Computed values

r2SCAN+rVV10 predicts that SiH3(NMe2) adsorbed on fluorinated hexagonal La2O3(0001), with 15.0 F per nm² (coverage 0.83 per nm², intact) (remark: one of several forms of this termination; the surface is metastable, as it has a lower form) has a shortest bond from adsorbate N to surface La of 2.75 Å, a largest Δd(Si-N) on adsorption of 0.051 Å and a largest Δd(C-N) on adsorption of 0.029 Å.